K2MnO2 [I4/mmm, no. 139] | r2SCAN+U | max. atomic moment 3.46 Bohr magnetons | μ0M 0.00 T | FM stabilisation energy against the most favourable competing order -145 meV per magnetic atom
WICl2 [Fdd2] | r2SCAN+U | mass per unit volume 5.14 g/cm3
ThIrPtSi2 [P4/nmm] | DFT (r2SCAN) | V/N 17.7 Å3/atom
Zr2Ni21B6 [Fm-3m] | DFT (r2SCAN) | mass per unit volume 8.50 g/cm3 | energy above the convex hull of competing phases -14 meV/atom | cohesive energy per atom 5.41 eV per atom | N(EF) 0.66 per eV per atom
Li3AuC4 [I4/mmm, no. 139] | DFT (r2SCAN) | magnetic moment 0.00 Bohr magnetons per atom
Sr2CuTeO6 [I4/m, no. 87] | r2SCAN+rVV10 | mass per unit volume 6.19 g/cm3 | energy above the convex hull of competing phases -21 meV/atom | cohesive energy per atom 4.86 eV per atom
LuSF [P63/mmc, no. 194] | G0W0 with spin-orbit coupling | calculated Eg 4.27 eV
ThICl3 [I213] | DFT-PBE | V/N 44.0 Å3/atom
LiClO3 [Pmn21, no. 31] | DFT (r2SCAN) | formation enthalpy -0.70 eV per atom [experiment: LiClO3 (phase not stated): formation enthalpy = -369 kJ/mol (298 K)]
Rb2TaSbO6 [P-6m2, no. 187] | DFT (r2SCAN) | magnetic moment 0.00 Bohr magnetons per atom
Tl3MnCl5 [P63/mcm, no. 193] | r2SCAN+U | V/N 27.4 Å3/atom
MnTl2SnPo4 [I-42m, no. 121] | r2SCAN+rVV10 | formation enthalpy -0.24 eV per atom